DFT results

With rev-vdW-DF2, we obtain for the elementary step CF$_{3}$C(O)CC(CF$_{3}$)O* + * → CF$_{2}$C(O)CC(CF$_{3}$)O* + F* on Rh(100) (remark: this method missed its lab check) a transition-state energy relative to the adsorbed reactant of 0.98 eV. Calculations on tetragonal (P42/nmc) Hf0.5Zr0.5O2 with La on 3.12% of the cation sites and F on 1.56% of the anion sites (stress-free, one quasi-random Zr16Hf15LaO63F cell) with PBEsol (remark: the same calculation in r2SCAN+rVV10 missed its lab check) yield an energy difference from the polar Pca2_1 phase, E − E(Pca2_1) of 45.8 meV per formula unit. Calculations on the H$_{\mathrm{i}}$–N$_{\mathrm{O}}$ complex in C-type Y$_{2}$O$_{3}$ (charge -1, spin 1/2, about C1 symmetry, nucleus: O with 4 Y at 2.21 to 2.28 Å, 4.42 Å from the atom with the most spin) with HSE06 (remark: this charge is never the stable one) yield an isotropic ¹⁷O hyperfine constant A$_{iso}$ of -15.0 MHz, an A$_{dip}$(¹⁷O) (A∥ = A$_{iso}$ + 2A_dip) of -3.47 MHz, a nuclear quadrupole coupling constant of ¹⁷O of -0.90 MHz, an EFG asymmetry parameter η of 0.87, a net unpaired spin inside the atomic Voronoi polyhedron of 0.066 electrons and a local s-channel spin population (PAW-sphere projection) of 0.002 electrons. Calculations on an O atom (neighbours Zn at 1.93 Å (which has 4 O), Zn at 1.97 Å (4 O), Zn at 1.97 Å (4 O), In at 2.20 Å (5 O); 2.74 Å from the defect) at an O vacancy (charge 0; the missing O was bonded to 2 In and 2 Zn; nearest metals Zn at 1.7 Å, In at 2.1 Å, In at 2.1 Å, Zn at 2.7 Å and Zn at 3.3 Å) in amorphous In-Zn mixed oxide with a molar In-to-Zn ratio of 1:2 with r2SCAN (remark: not checked against measurements; a learned potential made the glass; it may ionize in a larger cell; with the core hole its sign may differ) yield a ΔE$_{B}$(O 1s, initial state) with respect to the pristine-film O average of 0.32 eV and an initial-state O 1s core-level shift (CLS) from the same atom's binding energy in the pristine structure of 0.36 eV. With transition-state theory on r²SCAN+rVV10, we obtain for the reaction As-Se + NH3 → As-NH2 + H-Se of one molecule with one As-Se bond in amorphous As$_{2}$Se$_{3}$ network (one scissile bond of 2.46 Å selected for a low-lying transition state, with 3 Se around the target As and 2 As around the leaving Se, whose other bond is at 91° to it) (remark: not checked against measurements; a learned potential made the glass; no tunnelling or back reaction) a base-10 logarithm of the ZPE-inclusive rate prefactor in s⁻¹ at 900 °C of 12.1. With harmonic transition-state theory on optB88-vdW//rev-vdW-DF2, we obtain for the elementary step MoOCl$_{3}$* → MoCl$_{3}$* + O* on H-covered Mo(110) with 10.7 preadsorbed H atoms per nm² (surface cell area 1.12 nm²) (remark: the same calculation in rev-vdW-DF2 missed its lab check on clean surfaces' barriers; it may split as it lands; may be too fast, as any rise to the separated fragments isn't counted) a log10(k$_{f}$/s⁻¹) at 200 °C of 9.2, a log10(k$_{f}$/s⁻¹) at 300 °C of 9.8 and a log10(k$_{f}$/s⁻¹) at 400 °C of 10.2. Calculations on the F$_{\mathrm{O}}$–Al$_{\mathrm{Ti}}$ complex in rutile TiO$_{2}$ (charge -1, spin 1/2, about C1 symmetry, nucleus: F with 1 Al at 1.91 Å and 2 Ti at 2.18 to 2.20 Å, part of the defect, 4.44 Å from the atom with the most spin) with r²SCAN on HSE06 geometries yield a net unpaired spin inside the atomic Voronoi polyhedron of 0.000 electrons. Calculations on one impact of a neutral 15 eV Ar atom on p(2×2)-reconstructed Si(100) (initially bare, buckled dimers) after an uptake of 13.5 F atoms nm⁻² (incident along the normal, aimed at a point 0.1 Å from the highest atom, which is F, on a line that passes 0.10 Å from F 1.0 Å above the top and 1.01 Å from Si 0.2 Å below the top, slab at 0 K) with r²SCAN molecular dynamics (remark: not checked against measurements; one trajectory, not a mean) yield a number of bonds of the slab remaining broken among retained atoms, after relaxation of 1 and a number of bonds formed in the slab between the remaining atoms after relaxation of 1. Calculations on the K$_{\mathrm{i}}$–Al$_{\mathrm{Si}}$ complex in alpha-quartz SiO$_{2}$ (charge +1, spin 1/2, about C1 symmetry, nucleus: Al with 4 O at 1.68 to 1.79 Å, part of the defect, 1.79 Å from the atom with the most spin) with HSE06 (remark: HSE06, which gave the structure, may spread the hole too far) yield a ²⁷Al C$_{Q}$ of 14.0 MHz, an EFG asymmetry parameter η of 0.71, a net unpaired spin inside the atomic Voronoi polyhedron of -0.013 electrons, a local s-channel spin population (PAW-sphere projection) of -0.003 electrons, a l = 1 component of the spin population in the atom's PAW sphere of -0.007 electrons and a d-orbital spin population in the atom's PAW sphere of -0.003 electrons. Calculations on La on Zr's site next to Ta on Zr's site in monoclinic ZrO2 (space group P21/c) (in its lowest form at each charge) with HSE06 (remark: the supercell may bias an open shell's anisotropy; not checked against measurements) yield an E$_{f}$(strained) − E$_{f}$(unstrained) for q = -1 at E$_{F}$ = E$_{VBM}$, hydrostatic ΔV/V$_{0}$ = -1.5% of 202 meV, an E$_{f}$(strained) − E$_{f}$(unstrained) for q = -1 at E$_{F}$ = E$_{VBM}$, hydrostatic ΔV/V$_{0}$ = +1.5% of -202 meV, a formation enthalpy change of the defect in charge state -1 with +2% equibiaxial strain in the (001) plane, Fermi energy at the valence-band edge of -429 meV, a ΔE$_{f}$ (q = -1, E$_{F}$ = E$_{VBM}$) at -1% strain under uniaxial stress along [100] of 96 meV and a ΔE$_{f}$ (q = -1, E$_{F}$ = E$_{VBM}$) at +1% strain under uniaxial stress along [100] of -102 meV. Calculations on O$_{3}$ on clean Nb(110) (coverage 0.81 per nm², reacted: split into 3 × O (on Nb), 2 O-O bonds opened) with rev-vdW-DF2 yield a shortest O(adsorbate)-Nb(surface) bond length of 2.01 Å. Calculations on the aqueous equilibrium [Cr(C2H5O7P2)(H2O)4] ⇌ [Cr(C2H5O7P2)(OH)(H2O)3]⁻ + H⁺ (ligand, in any protonation state: 1-hydroxyethane-1,1-diphosphonate) with ωB97M-V/SMD//B3LYP-D4 with no outer waters and a literature proton hydration energy (remark: this method missed its lab check; the method's mean absolute error on like measurements is 4.1 log units) yield an acid dissociation constant (pKa) at 25 °C of 3.1 and a Δ$_{r}$G⦵(25 °C) of 17.5 kJ mol⁻¹.